- La-doped monoclinic HfO2 (P21/c) with La on 6.25% of cation sites and charge-compensating vacancies on 1.56% of O sites, fully relaxed, single Hf30La2O63 SQS: DFT (LDA) mean static permittivity (at fixed strain) 18.1, lowest principal static permittivity (at fixed strain) 15.1, middle principal static permittivity (at fixed strain) 19.0, highest principal static permittivity (at fixed strain) 20.4
- vitreous Al2O3, reaction Al-O + NH3 → Al-NH2 + H-O of one molecule with one Al-O bond, typical-bond average, N = 3: rev-vdW-DF2 on r²SCAN+rVV10 geometries (remark: barely checked against measurements; a learned potential made the glass; probably about 0.2 eV too low, to judge by coupled cluster on molecules; the search is unsure in glasses with a metal; at some sites the attacked bond doesn't fully break; at some sites a higher saddle may lie on the way) transition-state energy (relative to the free gas and the empty glass) 2.67 eV
- SiO2 on the (110) surface of Si0.75Ge0.25 constrained in plane to the silicon lattice, O atom (bonded to 2 Si at 1.62 to 1.63 Å with an angle of 131°; 5.9 Å into the amorphous SiO2 from the interface) in a stack: HSE06 ΔSCF (remark: atoms' shifts narrowly missed their lab check; one small model of the interface) core-level O 1s binding-energy shift (relative to the mean line inside the amorphous SiO2) 0.08 eV
- reaction HCl + Ge(OH)2(SiH3)2 → GeCl(OH)2(SiH3) + SiH4 in aqueous solution, 1 molar in pure water, molecules treated as undissociated, explicit solvent omitted: ωB97M-V/SMD//B3LYP-D4 (remark: checked against only a few measurements) Gibbs energy of reaction at 25 °C -79.7 kJ/mol, electronic energy of reaction -78.1 kJ/mol
- NH2⁻ + SiF2 fragmentation channel in DEA to gaseous SiF2(NH2): CCSD(T)//ωB97X-D3(BJ) (remark: not checked against measurements) thermochemical threshold energy at 0 K 1.80 eV
- P2* → 2 P* on Rh(211): non-spin-polarized r²SCAN+rVV10//rev-vdW-DF2 (remark: the same calculation in rev-vdW-DF2 missed its lab check; these minima needn't be the lowest) forward barrier from the local minimum just before the transition state 0.537 eV, reverse barrier from the local minimum just after the transition state 0.351 eV
- ordered Sc0.125Al0.875N (Cm, monoclinic), arsenic on the aluminum site, alloy with ordered site occupancy, 2a crystallographic site with 4 adjacent nitrogen atoms, 1.91 Å away on average: DFT-HSE06 (remark: the host's gap may be too narrow) transition level above valence band (+2/0) 3.01 eV, transition level below conduction band (+2/0) 2.36 eV, transition level above valence band (0/-2) 4.23 eV, transition level below conduction band (0/-2) 1.15 eV
- short-circuited Mo(110)/Pca2_1-Hf0.5Zr0.5O2(001)/Mo(110) heterostructure, 8 cation planes thick, ordered alloy, bcc Mo strained to fit the film, abrupt single-domain model, polarization counted from cubic fluorite, with W in place of all the outermost cations and 1 O added for each outermost cation at its top interface: r²SCAN+rVV10 (remark: not checked against measurements) difference between the polarities in the two interfaces' mean electron barrier (polarized up minus down) -0.31 eV, energy difference between the polarities (polarized up minus down) -0.49 J/m², voltage on the top electrode that makes both polarities equally stable (to first order) 0.50 V
- step in which adsorbed CH3N(CH2)CH2C(CH2)O and adsorbed O react to give adsorbed CH2N(CH2)CH2C(CH2)O and adsorbed OH on Cu(111): RPBE//rev-vdW-DF2 (remark: not checked against measurements) reaction energy (each species adsorbed separately) -0.05 eV
- Si(100)(2×1) with two H atoms per dimer (one on each Si), etch step (*Si)2(*SiH)SiCl + HF(g) → (*Si)2SiClF + *SiH2 (HF breaking the Si-Si dimer bond), cell area 1.18 nm²: HSE06-D3(BJ)//r²SCAN+rVV10 (remark: not checked against measurements) adsorption energy before reaction (negative if bound) -0.30 eV, reaction energy (from the separated reactants to the product) -1.12 eV
- hydroxylated m-HfO2(-111) with terminal and bridging OH coverages of 2.3 and 2.3 nm⁻², C atom (in C2H5Zn; bonded to 2 H, C and Zn) of the adsorbed product of the step O-H* + ZnEt2 → O-ZnEt* + C2H6, surface coverage 0.76 nm⁻²: HSE06 ΔSCF on r²SCAN+rVV10 geometries (remark: not checked against measurements; the product may have lower forms) core-level C 1s binding-energy shift (relative to C bonded to 2 H, C and Zn in gaseous ZnEt2) -0.80 eV
- CH3NH2 on the mixed cobalt/silicon-terminated CoSi2 (110) surface: r²SCAN+rVV10//rev-vdW-DF2 (remark: the same calculation in rev-vdW-DF2 missed its lab check on binding energies) harmonic free energy of adsorption at 10 Pa (200 °C) -0.05 eV, harmonic free energy of adsorption at 10 Pa (300 °C) 0.19 eV, harmonic free energy of adsorption at 10 Pa (400 °C) 0.44 eV
- aluminum arsenide (AlAs), carbon on the arsenic site paired with oxygen on the arsenic site, lowest-energy structure taken separately for each charge: DFT-HSE06 (remark: not checked against measurements) relaxation volume (charge 0) -48.4 Å³, slope of the formation energy with tensile biaxial strain in the (001) plane (charge 0, minimum over orientations) 199 meV/%, slope of the formation energy with tensile biaxial strain in the (001) plane (charge 0, maximum over orientations) 260 meV/%, slope of the formation energy with tensile strain under uniaxial stress along [110] (charge 0, minimum over orientations) 34 meV/%, slope of the formation energy with tensile strain under uniaxial stress along [110] (charge 0, maximum over orientations) 170 meV/%
- a 2-atom Ti cluster on α-cristobalite SiO2(101) with 4.9 F per nm², lowest form found, unreacted with the surface: r²SCAN+rVV10 (remark: this method missed its lab check; rests on an intact structure that is metastable against reacting with the surface; the flat form isn't level) binding energy per atom against isolated adatoms (positive if bound) 1.62 eV, energy to detach one atom as an isolated adatom 3.24 eV, energy per atom relative to the bulk metal 3.00 eV, binding energy per atom against free atoms (positive if bound) 1.87 eV
- clean a-InGaZnO4 slab, surface O atom (bonded to Ga, and to Zr of the adsorbate; 0.3 Å above the adsorbate-free surface's top heavy atom) beside reacted ZrCp(NMe2)3 (split into C9H17N2Zr (on O and Zn) and C2H6N (on Ga)), surface coverage 0.86 nm⁻²: r²SCAN on r²SCAN+rVV10 geometries (remark: one small patch, and a learned potential made the glass; other products may be lower) Bader charge of O (ground state) -1.24 e, Bader charge of O (with the core hole, counting its charge) -0.76 e
- Al(N(CH3)2)3I adsorbed on Al-terminated γ-TiAl(110): RPBE//rev-vdW-DF2 (remark: the same calculation in rev-vdW-DF2 missed its lab check) formation energy (against Al(s), CH4(g), NH3(g), HI(g) and H2(g)) 4.60 eV